First-principles data

Calculations on a Ga atom (with a share of the trapped electrons; neighbours O at 1.87, 1.89 and 1.94 Å; nearest metal Ga at 2.42 Å; 3.14 Å from the defect) at interstitial H (charge -1; as a hydroxyl; nearest metals Ga at 2.4 Å, Zn at 2.6 Å, In at 2.6 Å, Ga at 3.0 Å and Ga at 3.1 Å) in low-density a-InGaZnO$_{4}$ (ρ = 4.75 g/cm³) with HSE06 on r2SCAN geometries (remark: such values missed their lab check; a learned potential made the glass; metals trap two of the electrons, and in HSE06 such forms are almost never as stable as charge +1; includes a lasting rearrangement of the glass; the sign means little, as η is near 1) yield a ⁷¹Ga NMR quadrupolar coupling parameter C_Q of 19.8 MHz and an EFG tensor asymmetry of 0.94.